O-Hf3 dangling bond near the amorphous-HfO2/monolayer-MoS2 heterointerface, depth in a-HfO2 = 1.5 Å, relative to interface 2 | r²SCAN+rVV10 (remark: one site in one model; the defect moves or rebonds away from this site; the same calculation in HSE06 missed its lab check) | E(+1/-1) − Ev, 1L-MoS2: 0.17 eV
S vacancy in the near-interface region of amorphous SiO2 on a single MoS2 layer, z = 1.5 Å into the ML MoS2 from interface 2, site with 3 Mo nearest neighbours | HSE06+D3(BJ) (remark: one site in one model; the defect moves or rebonds away from this site; not converged with the cell's size; this method missed its lab check) | E(+1/0) − Ev, 1L-MoS2: 0.19 eV | transition level below conduction band of monolayer MoS2 (+1/0): 1.93 eV | Et − Ev (+1/0), a-SiO2: 2.97 eV | depth of the (+1/0) defect level below the conduction band edge of amorphous SiO2: 4.51 eV
interstitial H near the interface of h-BN on monolayer MoS2, 3.6 Å into the h-BN from interface 2, bonded to 1 N at charge +1, bonded to 2 B at charge -1 | HSE06+D3(BJ) (remark: one site in one model; one charge is only metastable; includes a wider rearrangement of the stack; not converged with the cell's size; this method missed its lab check) | E(+1/0) − Ev, 1L-MoS2: 3.28 eV | transition level below conduction band of monolayer MoS2 (+1/0): -1.16 eV | transition level above valence band of h-BN (+1/0): 3.69 eV | transition level below conduction band of h-BN (+1/0): 1.84 eV | E(+1/-1) − Ev, 1L-MoS2: 2.56 eV | transition level below conduction band of monolayer MoS2 (+1/-1): -0.44 eV